Simulation summary

Ti in place of Ga at the 180° domain wall on (21-30) in wurtzite GaN (an IDB* with a kink every 2½ cells, whose step moves those kinks, charge +1, one defect per 87 Å² of wall) was studied in r²SCAN+rVV10, where its minimum Ti bond length at the lowest-energy domain-wall site equals 1.90 Å, its QTAIM (Bader) net charge of Ti at its lowest-energy position at the domain wall equals 2.05 e, its shortest bond distance around Ti in the more stable domain equals 1.92 Å and its Bader charge of Ti in its preferred domain equals 2.05 e.